Simulation summary

| compound | symmetry | case | theory | result | expt. |
|---|---|---|---|---|---|
| CaTiAsBr | Pmm2 | - | GGA-PBEsol | lattice constant a 4.130 Å; lattice constant b 5.348 Å; lattice constant c 4.078 Å; density 4.477 g/cm³; mean distance to the nearest neighbour 2.678 Å | - |
| ordered CdS$_{0.5}$Te$_{0.5}$ | #160 | - | GGA-PBEsol | lattice constant a 4.353 Å; lattice constant c 42.80 Å; density 5.453 g/cm³; mean distance to the nearest neighbour 2.622 Å; shortest distance from Cd to its first shell of neighbours 2.516 Å; longest distance from Cd to its first shell of neighbours 2.810 Å | - |
| Ba$_5$CoCr$_4$O$_{14}$ | #164 | - | PBE+U | lattice constant a 5.776 Å; lattice constant c 12.09 Å | - |
| Ag$_3$Cu$_3$Sn$_2$ | #187 | - | r²SCAN | lattice constant a 5.842 Å; lattice constant c 4.490 Å; density 9.405 g/cm³; mean distance to the nearest neighbour 2.791 Å; shortest distance from Sn to its first shell of neighbours 2.837 Å; longest distance from Sn to its first shell of neighbours 2.922 Å | - |
| Ti$_2$RuAlO$_6$ | #12 | P = 12 GPa | GGA-PBEsol | lattice constant a 5.771 Å; lattice constant b 4.885 Å; lattice constant c 7.273 Å; density 5.193 g/cm³; mean distance to the nearest neighbour 1.854 Å; mean distance from the Ti site to its first shell of neighbours 1.941 Å | - |
| H$_2$YGaO$_4$ | #6 | - | GGA-PBE | lattice constant a 4.683 Å; lattice constant b 3.285 Å; lattice constant c 5.189 Å; density 4.675 g/cm³; mean distance to the nearest neighbour 1.438 Å; β of the conventional cell 91.60 ° | - |
| simple cubic Ge | - | - | GGA-PBE | lattice constant a 2.709 Å; density 6.070 g/cm³; mean distance to the nearest neighbour 2.709 Å | Ge (diamond, Fd-3m): density = 5.32 g/cm³ (298 K) |
| GeSi$_2$N$_4$ | #6 | - | GGA-PBE | lattice constant a 7.803 Å; lattice constant b 2.985 Å; lattice constant c 7.813 Å; density 3.886 g/cm³; mean distance to the nearest neighbour 1.763 Å; β of the conventional cell 119.8 ° | - |
| Pt2SnSi | Pmn21 | +2% biaxial strain in the (001) plane | r²SCAN | lattice constant a 3.673 Å; lattice constant b 6.415 Å; lattice constant c 5.981 Å; density 12.65 g/cm³; mean distance to the nearest neighbour 2.531 Å; shortest distance from Pt to its first shell of neighbours 2.447 Å | - |
| Ca$_3$PSb | #25 | - | GGA-PBEsol | lattice constant a 4.562 Å; lattice constant b 5.254 Å; lattice constant c 7.021 Å; density 2.693 g/cm³; mean distance to the nearest neighbour 2.901 Å | - |
| ordered W$_{0.75}$Mo$_{0.25}$O$_3$ | #123 | - | DFT-LDA | lattice constant a 7.571 Å; lattice constant c 3.786 Å; density 6.423 g/cm³; mean distance to the nearest neighbour 1.891 Å; shortest distance from Mo to its first shell of neighbours 1.887 Å; longest distance from Mo to its first shell of neighbours 1.893 Å | - |
| Be$_3$ZnO$_4$ | #38 | uniaxial strain ε = +2.25% along [010] | GGA-PBE | lattice constant a 2.787 Å; lattice constant b 6.946 Å; lattice constant c 7.237 Å; density 3.707 g/cm³; mean distance to the nearest neighbour 1.670 Å; shortest distance from Zn to its first shell of neighbours 1.903 Å | - |
| CsRbAl2BrCl5 | Imm2 | - | GGA-PBEsol | lattice constant a 7.253 Å; lattice constant b 7.319 Å; lattice constant c 10.63 Å; density 3.116 g/cm³; mean distance to the nearest neighbour 2.665 Å | - |
| PtNi3 | C2/m | -0.5% uniaxial strain along [001] | GGA-PBE | lattice constant a 8.946 Å; lattice constant b 5.177 Å; lattice constant c 4.445 Å; density 12.64 g/cm³; mean distance to the nearest neighbour 2.536 Å; shortest distance from Ni to its first shell of neighbours 2.527 Å | - |
| HfZrSe$_2$Te$_2$ | #6 | uniaxial strain ε = -2.4% along [001] | PBE+D3(BJ) | lattice constant a 6.386 Å; lattice constant b 3.818 Å; lattice constant c 6.420 Å; density 7.244 g/cm³; mean distance to the nearest neighbour 2.722 Å; shortest distance from Hf to its first shell of neighbours 2.635 Å | - |
| Eu$_6$Os$_7$Ga$_{16}$ | #225 | - | PBE+U | lattice constant a 12.91 Å | - |
| FeTaP$_2$Br$_2$ | #187 | - | PBE+D3(BJ) | lattice constant a 3.240 Å; lattice constant c 11.93 Å; density 7.022 g/cm³; mean distance to the nearest neighbour 2.458 Å | - |
| AlBNP | #187 | biaxial ε$_∥$ = -2.4%, (0001) plane | PBE+D3(BJ) | lattice constant a 3.085 Å; lattice constant c 6.511 Å; density 2.561 g/cm³; mean distance to the nearest neighbour 1.781 Å; shortest distance from P to its first shell of neighbours 1.781 Å; longest distance from P to its first shell of neighbours 1.781 Å | - |
| CoZn2Al4 | Cmcm | - | GGA-PBE | lattice constant a 7.534 Å; lattice constant b 6.465 Å; lattice constant c 8.650 Å | - |
| W$_2$MoO$_9$ | #164 | biaxial ε$_∥$ = +1.2%, (0001) plane | GGA-PBE | lattice constant a 5.479 Å; lattice constant c 6.538 Å; density 5.936 g/cm³; mean distance to the nearest neighbour 1.918 Å; shortest distance from W to its first shell of neighbours 1.923 Å; longest distance from W to its first shell of neighbours 1.924 Å | - |
| HfVO$_4$ | #65 | uniaxial strain ε = +2.25% along [001] | GGA-PBEsol | lattice constant a 6.457 Å; lattice constant b 6.551 Å; lattice constant c 3.150 Å; density 7.314 g/cm³; mean distance to the nearest neighbour 1.952 Å; shortest distance from V to its first shell of neighbours 1.895 Å | - |
| ZrNiAuIn | #99 | - | GGA-PBE | lattice constant a 3.376 Å; lattice constant c 6.521 Å; density 10.31 g/cm³; mean distance to the nearest neighbour 2.818 Å | - |
| Na2CuNbO4 | P-6m2 | - | GGA-PBEsol | lattice constant a 3.450 Å; lattice constant c 10.28 Å; density 4.175 g/cm³; mean distance to the nearest neighbour 2.014 Å | - |
| Ta$_3$V | #10 | biaxial ε$_∥$ = -0.8%, (001) plane | GGA-PBEsol | lattice constant a 2.780 Å; lattice constant b 4.484 Å; lattice constant c 5.377 Å; density 14.94 g/cm³; mean distance to the nearest neighbour 2.745 Å; shortest distance from Ta to its first shell of neighbours 2.733 Å | - |